Computed values

| Formula | Space group | System | Method | Result |
|---|---|---|---|---|
| Sc3Zr5Si3P5S32Cl2 | P1 | - | r2SCAN+rVV10 | density 2.82 g/cm³; energy above competing phases 29 meV/atom; cohesive energy 4.66 eV/atom |
| Zn2WO5 | P21212 | - | r2SCAN | density 6.92 g/cm³; energy above competing phases 91 meV/atom; cohesive energy 5.06 eV/atom |
| scandium aluminum zirconium selenide (ScAlZrSe5) | P-1, no. 2 | - | r2SCAN+rVV10 | density 4.54 g/cm³; cohesive energy 4.86 eV/atom |
| cobalt tin oxide (CoSnO4) | Pbcn, no. 60 | - | r2SCAN+U+rVV10 | density 6.55 g/cm³; energy above competing phases 100 meV/atom |
| tin sulfide (SnS3) | P-1, no. 2 | - | r2SCAN+rVV10 | density 3.54 g/cm³; energy above competing phases 15 meV/atom; cohesive energy 3.55 eV/atom |
| YCo4Si | P-6m2 | - | r2SCAN | density 7.09 g/cm³; cohesive energy 4.88 eV/atom; states at Fermi level 0.577 per eV per atom |
| TiWB2 | Amm2 | - | r2SCAN | density 10.27 g/cm³; cohesive energy 7.08 eV/atom; states at Fermi level 0.181 per eV per atom |
| CaB2TeO6 | P1, no. 1 | - | r2SCAN | density 3.85 g/cm³; energy above competing phases 82 meV/atom; cohesive energy 5.68 eV/atom |
| ZrAs2Se5 | P-1, no. 2 | - | r2SCAN+rVV10 | density 4.85 g/cm³; energy above competing phases 28 meV/atom; cohesive energy 3.85 eV/atom |
| GeSb2Se6 | P-31m, no. 162 | - | r2SCAN+rVV10 | density 5.57 g/cm³; energy above competing phases 87 meV/atom; cohesive energy 3.05 eV/atom; states at Fermi level 0.40 per eV per atom |
| calcium silver silicide (Ca3Ag4Si3) | Immm, no. 71 | - | r2SCAN | density 4.96 g/cm³; energy above competing phases 64 meV/atom; cohesive energy 3.51 eV/atom; states at Fermi level 0.40 per eV per atom |
| scandium titanium niobium oxide (ScTiNbO6) | Pmmn, no. 59 | non-spin-polarized | r2SCAN | density 4.57 g/cm³; cohesive energy 6.89 eV/atom |